SbAlP2 (space group R3m, rhombohedral) / PBE / E_form: -0.09 eV atom⁻¹
ZrPbO3 (space group Amm2, orthorhombic), ε_biax = -3% in the (001) plane / PBE / longest Zr bond length in the first coordination shell: 2.261 Å / strain component in the direction normal to (001): 2.969 %